Simulation summary

Task: estimate the rev-vdW-DF2 result for 2H-tantalum diselenide (uniaxial strain ε = -1.6% along [1-100]).
Answer: lowest optical phonon at the zone centre (negative if imaginary) 14.01 cm⁻¹

Task: estimate the MACE-MPA-0 (machine-learned potential) result for the lanthanum copper germanide La3CuGe3 (space group Imm2) (-1% (001) biaxial strain).
Answer: lowest optical phonon at the zone centre (negative if imaginary) 45.47 cm⁻¹

Q: What does rVV10 give for Ti2SiPTe2 (space group P-4m2) (fixed Hf2SiPTe2 cell)?
A: The lowest optical phonon at the zone centre (negative if imaginary) is 58.64 cm⁻¹.

Task: estimate the GGA-PBEsol result for the indium gallium aluminum arsenide InGa2Al3As6 (space group P3m1) (+4.5% (0001) biaxial strain, out-of-plane dimension fixed).
Answer: lowest optical phonon at the zone centre (negative if imaginary) 34.51 cm⁻¹

Q: What does GGA-PBEsol give for Sc4Sb3S (space group Cmmm) (fixed Sc4As3S cell)?
A: The lowest optical phonon at the zone centre (negative if imaginary) is 73.80 cm⁻¹.

Task: estimate the DFT-LDA result for aluminum antimonide (space group P6_3/mmc).
Answer: lowest optical phonon at the zone centre (negative if imaginary) 104.6 cm⁻¹

Task: estimate the PBEsol0 result for the lithium zinc scandium selenide LiZn2ScSe4 (space group I-42m).
Answer: lowest optical phonon at the zone centre (negative if imaginary) 68.86 cm⁻¹

Task: estimate the HSE03 result for the tantalum palladium silicide Ta2PdSi2 (space group Immm).
Answer: lowest optical phonon at the zone centre (negative if imaginary) 76.72 cm⁻¹

Task: estimate the GGA-PBEsol result for intermetallic NiCuAl2 (space group Fm-3m).
Answer: lowest optical phonon at the zone centre (negative if imaginary) 142.1 cm⁻¹, electron-phonon coupling constant λ 0.247 and electrons' mean free path at 300 K 20.82 nm

Task: estimate the r2SCAN+rVV10 result for InSbGeSe4 (space group R3m).
Answer: lowest optical phonon at the zone centre (negative if imaginary) 16.75 cm⁻¹

Q: What does GGA-PBEsol give for the scandium indium aluminum nitride Sc3In2Al2N7 (space group R-3m) (+2% (0001) biaxial strain)?
A: The lowest optical phonon at the zone centre (negative if imaginary) is 71.93 cm⁻¹.

Task: estimate the r2SCAN meta-GGA result for Heusler TaCo2Al (-1.5% (001) biaxial strain).
Answer: lowest optical phonon at the zone centre (negative if imaginary) 205.5 cm⁻¹